Simulation summary

DD-PBE0 run on F_O defect in a-In-Ga-Zn-O with a cation ratio of In:Ga:Zn = 3:2:1, Fermi level at the CB minimum, reservoirs ½F2 and ½O2 (remark: a learned potential made the glass; not checked against measurements) finished: σ(E_f) over sites, q = +1 = 0.29 eV
DFT-HSE06 run on interstitial F in amorphous InGaZnO4 of low density (5.53 g/cm³), Fermi level at the conduction band minimum, against ½F2 (remark: a learned potential made the glass; not checked against measurements) finished: σ(E_f) over sites, q = -1 = 0.29 eV
HSE06 (relaxed in HSE06) run on an O vacancy in amorphous In-Ga-Zn oxide (In:Ga:Zn = 4:2:3), Fermi level at the conduction band minimum, against ½O2 (remark: a learned potential made the glass; not checked against measurements; some of its traps are shallow in r2SCAN, and may ionise in a larger cell) finished: σ(E_f) over sites, q = 0 = 0.33 eV
DFT-r2SCAN run on N_O in amorphous In-Zn oxide (In:Zn = 1:2), Fermi level at the CB minimum, reservoirs ½N2 and ½O2 (remark: a learned potential made the glass; not checked against measurements, and a related check on crystals missed; a single hole may be bound too weakly) finished: σ(E_f) over sites, q = 0 = 0.19 eV
DFT-r2SCAN run on F_O defect in a-In-Ga-Zn-O with a cation ratio of In:Ga:Zn = 3:1:2, Fermi level at the CB minimum, reservoirs ½F2 and ½O2 (remark: a learned potential made the glass; not checked against measurements; some sites trap no further electrons) finished: σ(E_f) over sites, q = +1 = 0.35 eV
DFT-HSE06 run on oxygen vacancy (V_O) in amorphous indium gallium oxide with In:Ga = 1:2, EF = E_CBM, μ = ½E(O2) (remark: a learned potential made the glass; not checked against measurements; some of its traps are shallow in r2SCAN, and may ionise in a larger cell) finished: σ(E_f) over sites, q = 0 = 0.40 eV
DFT-r2SCAN run on Cl_O defect in a-In-Ga-Zn-O with a cation ratio of In:Ga:Zn = 2:1:2, Fermi level at the CB minimum, reservoirs ½Cl2 and ½O2 (remark: a learned potential made the glass; not checked against measurements; some of its traps are shallow in r2SCAN, and may ionise in a larger cell) finished: σ(E_f) over sites, q = -1 = 1.47 eV
DD-PBE0 run on oxygen vacancy in amorphous In–Ga–Zn–O (In:Ga:Zn = 1:1:2), EF = E_CBM, μ = ½E(O2) (remark: a learned potential made the glass; not checked against measurements) finished: σ(E_f) over sites, q = +2 = 0.56 eV
DFT-HSE06 run on F on O's site in amorphous In-Ga oxide (In:Ga = 1:5), Fermi level at the conduction band minimum, against ½F2 and ½O2 (remark: a learned potential made the glass; not checked against measurements; some of its traps are shallow in r2SCAN, and may ionise in a larger cell) finished: σ(E_f) over sites, q = -1 = 0.38 eV
HSE06 (relaxed in HSE06) run on interstitial H in amorphous In-Ga-Zn oxide (In:Ga:Zn = 2:1:1), Fermi level at the conduction band minimum, against ½H2 (remark: a learned potential made the glass; not checked against measurements) finished: σ(E_f) over sites, q = +1 = 0.23 eV, RMS deviation of the formation energy from its site average (q = -1, q = -1 limited to hydride configurations) = 0.24 eV
HSE06 (relaxed in HSE06) run on H at an interstitial site in amorphous In-Ga-Zn oxide (In:Ga:Zn = 2:1:3 at. ratio), EF = E_CBM, μ = ½E(H2) (remark: a learned potential made the glass; not checked against measurements) finished: σ(E_f) over sites, q = +1 = 0.22 eV, RMS deviation of the formation energy from its site average (q = -1, q = -1 limited to hydride configurations) = 0.31 eV
DD-PBE0 run on Cl_O defect in a-In-Ga-Zn-O with a cation ratio of In:Ga:Zn = 5:1:3, Fermi level at the CB minimum, reservoirs ½Cl2 and ½O2 (remark: a learned potential made the glass; not checked against measurements; some sites trap no further electrons) finished: σ(E_f) over sites, q = +1 = 0.82 eV
HISS run on amorphous gallium zinc oxide (Ga:Zn = 1:2 in atomic ratio) with interstitial hydrogen, EF = E_CBM, μ = ½E(H2) (remark: a learned potential made the glass; not checked against measurements; some of its traps are shallow in r2SCAN, and may ionise in a larger cell) finished: σ(E_f) over sites, q = -1 = 0.26 eV